HSE06 ΔSCF on r²SCAN geometries gives the (Cu_{i} + B_{Si}) complex in alpha-quartz SiO2 (charge 0, atom: B with 4 O at 1.42 to 1.54 Å, part of the defect) (remark: such values missed their lab check, which had only other elements) a ΔEB(B 1s) relative to B_Si (q = -1) of 1.34 eV.